First-principles data

According to r2SCAN meta-GGA, Ga4Pd3SnSr2 [P-4m2, No. 115] has a minimum Pd–Ga interatomic distance of 2.53 Å, a minimum Ga–Sn interatomic distance of 2.72 Å and a minimum Sr–Ga interatomic distance of 3.32 Å.
According to r2SCAN meta-GGA, GaNi6Sn [P4/mmm, No. 123] has a minimum Ni–Ga interatomic distance of 2.49 Å, a closest Ni–Ni contact distance of 2.49 Å and a minimum Ni–Sn interatomic distance of 2.57 Å.
According to r2SCAN meta-GGA, Mo4Nb2Ti5 [P-1, No. 2] has a minimum Ti–Mo interatomic distance of 2.53 Å and a minimum Nb–Mo interatomic distance of 2.67 Å.
At the r2SCAN+U level, Ba2MnO6Ru [I4/mmm, No. 139] shows a minimum Mn–O interatomic distance of 1.94 Å, a minimum Ru–O interatomic distance of 1.95 Å and a minimum Ba–O interatomic distance of 2.77 Å.
According to r2SCAN meta-GGA, CoLa2RhSi4 [Amm2, No. 38] has a minimum Co–Si interatomic distance of 2.34 Å, a minimum Rh–Si interatomic distance of 2.34 Å, a closest Si–Si contact distance of 2.41 Å and a minimum La–Si interatomic distance of 3.17 Å.
According to r2SCAN meta-GGA, Ga2Mg3Pd4 [P-3m1, No. 164] has a minimum Mg–Pd interatomic distance of 2.66 Å and a minimum Pd–Ga interatomic distance of 2.66 Å.
According to r2SCAN meta-GGA, Co2Ge3Y3 [Cmcm, No. 63] has a minimum Co–Ge interatomic distance of 2.38 Å and a minimum Y–Ge interatomic distance of 2.92 Å.
At the r2SCAN+rVV10 level, Ba4I3Te2 [P-3m1, No. 164] shows a minimum Ba–I interatomic distance of 3.42 Å and a minimum Ba–Te interatomic distance of 3.44 Å.